SrBaCsFrF₆ (space group F-43m, No. 216) was studied in TPSS (remark: doubtful: it includes the strain energy of another functional's geometry), where its E_mix (ref. Fr₂BaSrF₆ and Cs₂BaSrF₆, both Fm-3m) equals 0.125 meV atom⁻¹.